First-principles data

Within r2SCAN, tetragonal Mn2IrTe [P4/nmm] is found to have a DOS at the Fermi level of 0.63 per eV per atom.